{"formula": "Ti3CN2", "sg": "P4/nmm", "xc": "optB88-vdW", "electronic DOS in a window of about ±0.4 eV centered on the Fermi energy [states/eV per atom]": 0.349}
{"formula": "SrRhZn", "sg": "P4/nmm", "case": "(100) face, slab thickness = 4.5 Å", "xc": "AM05", "calculated band gap [eV]": 0.00}